4H-silicon carbide, S_C-Ti_Si, 4H polytype, charge +1, spin 1/2, on the quasi-cubic site of C and the quasi-cubic site of Si, about Cs symmetry, nucleus: Si with 4 C at 1.84 to 1.94 Å, 2.7 Å from the atom with the most spin, mean of 2 alike by hybrid DFT (HSE06) (remark: not fully relaxed) => spin density integrated over the atom's Voronoi cell 0.018 electrons, local s-channel spin population (PAW-sphere projection) 0.003 electrons, p-projected spin magnetization within the atom's PAW sphere -0.002 electrons, integrated d spin density inside the atomic PAW sphere 0.008 electrons
bare Rh(111) slab, surface Rh atom (bonded to H and 9 Rh, and to Si of the adsorbate; 0.1 Å above the adsorbate-free surface's top heavy atom; one of 3 alike) beside reacted SiH3(NEt2) (split into C4H10NSi (on Rh) and 3 × H (on Rh)), coverage 1.01 per nm² by r²SCAN ΔSCF on r²SCAN+rVV10 geometries (remark: its lab check passed, but had no case like this; other products may be lower) => Rh 3d5/2 core-level binding energy (CLBE, Fermi-level reference, aligned to one measured peak) 307.04 eV, Rh 3d5/2 chemical shift referenced to the substrate's own Rh 3d5/2 line -0.18 eV, initial-state Rh 3d5/2 chemical shift referenced to the substrate signal -0.44 eV, final-state term of ΔEB(Rh 3d5/2) relative to the substrate peak 0.26 eV
SnO2(110) (rutile, P4_2/mnm, clean surface), etch step PF3(g) → F (on 1 Sn) + PF2 (on 1 O and 1 Sn) (PF3 breaking its P-F bond), 1.29 nm² cell by r²SCAN+rVV10 (remark: sensitive to the slab's thickness; charges from the smooth valence density) => Bader charge of the reacting Sn atom at the transition state 2.60 e, Bader charge of the reacting O atom at the transition state -1.30 e, Bader charge of the reacting P atom at the transition state 2.30 e, Bader charge of the reacting F atom at the transition state -0.73 e
one Cl atom replacing one O atom in amorphous In-Ga-Zn oxide (In:Ga:Zn atomic ratio 1:2:1) by HISS (remark: a learned potential made the glass; not checked against measurements; the sites that gave a value needn't be typical) => standard deviation over sites of the Fermi level, counted upwards from the conduction band minimum, at which the ion takes two electrons and parts into a neutral O vacancy and a distant ion (charge +1) 0.42 eV
hafnium silicate (HfSiO4) (I4_1/amd, tetragonal), point defect Ba_Si by hybrid DFT (HSE06) (remark: the host's gap may be too narrow) => ε(+1/+3) − Ev 0.99 eV, Ec − ε(+1/+3) 6.26 eV, ε(0/+1) − Ev 1.61 eV, donor ionization energy (0/+1) 5.63 eV, ε(-2/0) − Ev 3.07 eV, Ec − ε(-2/0) 4.17 eV
the reaction CF* → C* + F* on Ir(100) by r²SCAN+rVV10//rev-vdW-DF2 (remark: the same calculation in rev-vdW-DF2 missed its lab check) => barrier height from the adsorbed reactant to the transition state 1.40 eV
HfO2 (P42/nmc), Ir on Hf's site, in the growth that favours it most, with chemical potentials relative to the elements of -0.66 eV for Ir and -9.07 eV for Hf by r²SCAN with HSE06 band edges (remark: an unsure finite-size correction; not checked against measurements) => ΔEf(q = +7) with the Fermi energy at the VBM -8.29 eV
Si–N bond cleavage in the silicon nitride cluster model Si(NHSiH3)(NH2)2-NHSiH3 by F⁻ with NH4⁺ in aqueous solution, 3 further explicit waters, etchant at 1 mol/L, its parts already together, associative path by PBE0-D3(BJ)/SMD//B3LYP-D4 (remark: this method missed its lab check; the change with temperature is unreliable; probably overstates the barrier, as another protonated group would leave first; ωB97M-V's Si-N barriers are far below those from measured etch rates) => per-bond log10 TST rate (rate in s⁻¹) for 1 M preassociated etchant at T = 80 °C 4.1
clean m-ZrO2(-111), C atom (bonded to 3 H and N; one of 2 alike) of intact adsorbed HNMe2, coverage 0.75 per nm² by PBEsol ΔSCF on r²SCAN+rVV10 geometries (remark: its lab check passed, but had no case like this) => C 1s core-level binding energy (CLBE, from the surface's pre-adsorption vacuum level, aligned to one measured peak) 291.17 eV
monoclinic ZrO2(010) between TiN(001) electrodes with 5.5 more O per nm², Ti atom (bonded to 5 N at 2.04 to 2.33 Å, 1 O at 2.12 Å and 1 Cl at 2.48 Å; bonded to the added Cl; in the electrode's outer plane) at interstitial Cl (2.3 Å into the monoclinic ZrO2(010) from the electrode's outer plane) in a stack by LAK ΔSCF on r²SCAN geometries (remark: atoms' shifts narrowly missed their lab check; one small model of the interface) => change in the same atom's Ti 2p binding energy on introducing the defect -0.02 eV
organosilicate glass (SiCOH) with one methyl group to three Si (modelled as Si30C10O55H30), reaction Si-O + HBr → Si-Br + H-O of one molecule with one Si-O bond, at one 1.65 Å bond picked for a low transition state, with the attacked Si bonded to 3 O and 1 C, and the leaving O to 2 Si at an angle of 122° to the bond by PBE0-D3(BJ) on r²SCAN+rVV10 geometries (remark: the glass is a bond-switching model) => calculated zone-center band gap of the bare supercell before adding the molecule 8.08 eV, calculated HOMO–LUMO gap of the reactant-complex cell at Γ 7.44 eV, calculated Eg(Γ) at the transition state 6.97 eV, calculated supercell band gap at Γ in the product state 8.01 eV
zero-bias MIM junction of FE Hf0.5Zr0.5O2(111) (Pca2_1) with Ru(0001) on both sides, 6 cation planes thick, ordered alloy, hcp Ru strained to fit the film, abrupt single-domain model, polarization counted from cubic fluorite, with Ta in place of the metal of the electrode's first plane at its top interface, polarized away from the top interface by LDA on r²SCAN+rVV10 geometries (remark: not checked against measurements; an electrode reconstructed) => top-interface electron Schottky barrier shift with respect to the unmodified interface -0.51 eV